DFT results

Q: What does DFT (r2SCAN) give for As-doped Σ3 (111)[1-10] symmetric tilt grain boundary in bcc Mo (most stable site, solute coverage of 1 atom per 0.69 nm²)?
A: The nearest Mo neighbor distance of the As solute is 2.44 Å, the Q_Bader(As solute) is -0.98 e and the arsenic solute atomic volume from Voronoi analysis is 15.2 Å^3.